First-principles data

Formula, Theory, Remark, Atomic adsorption energy with respect to the isolated atom (negative means binding) [eV]
Cu monomer on Mo(110) with a quarter of the first-layer atoms replaced by Zr, r²SCAN+rVV10, this method missed its lab check on metal adatoms; the added element's arrangement is assumed, -3.908
individual Co adatom on Ru(0001) in the presence of 0.25 ML of coadsorbed C, r²SCAN+rVV10, this method missed its lab check on metal adatoms; the added element's arrangement is assumed, -4.022
single Ir adatom on a pseudomorphic Ru overlayer two atomic layers thick on Ir(111), RPBE, the same calculation in r2SCAN+rVV10 missed its lab check on metal adatoms; the added element's arrangement is assumed, -5.653
Hf monomer on Co(0001), r²SCAN+rVV10, this method missed its lab check on metal adatoms, -6.341
isolated Cu adatom on Cu(110) biaxially compressed by 1.5%, RPBE, the same calculation in r2SCAN+rVV10 missed its lab check on metal adatoms, -2.742
single Mn adatom on Si(100)-(2×1):Cl (1 Cl per Si dimer atom), rev-vdW-DF2, "the same calculation in r2SCAN+rVV10 missed its lab check on metal adatoms; the adatom is metastable, as it's lower once it enters or rearranges the surface", -1.448
"Rh adatom (single) on Rh(111), top layer Rh_3Ni in composition", RPBE, the same calculation in r2SCAN+rVV10 missed its lab check on metal adatoms; the program warned about an electronic state; functionals disagree on its spin; the added element's arrangement is assumed, -3.709
a single Ru adatom on W(110) with Ga in a quarter of its top layer, PBEsol, the same calculation in r2SCAN+rVV10 missed its lab check on metal adatoms; the added element's arrangement is assumed, -7.062
isolated Ti adatom on the bare TiN(100) surface, RPBE, the same calculation in r2SCAN+rVV10 missed its lab check on metal adatoms; the program warned about an electronic state, -2.466
a single Cu adatom on bare monoclinic HfO2(-111), HSE06+D3(BJ)//r²SCAN+rVV10, the same calculation in r2SCAN+rVV10 missed its lab check on metal adatoms, -1.291
lone Ag atom on otherwise adsorbate-free θ-TaN(0001) with Ta as the outermost layer, rev-vdW-DF2, the same calculation in r2SCAN+rVV10 missed its lab check on metal adatoms, -3.148
a single Pt adatom on Al(111), RPBE, the same calculation in r2SCAN+rVV10 missed its lab check on metal adatoms, -5.637
W monomer on Ta(110), PBEsol, the same calculation in r2SCAN+rVV10 missed its lab check on metal adatoms, -7.301
a single Pt adatom on one layer of pseudomorphic Ag on Pt(111), RPBE, the same calculation in r2SCAN+rVV10 missed its lab check on metal adatoms; the added element's arrangement is assumed, -3.148
a single Ag adatom on Ti(0001), RPBE, the same calculation in r2SCAN+rVV10 missed its lab check on metal adatoms, -2.405
isolated Ru adatom on the bare RuAl(110) surface, RPBE, the same calculation in r2SCAN+rVV10 missed its lab check on metal adatoms; functionals disagree on its spin, -4.558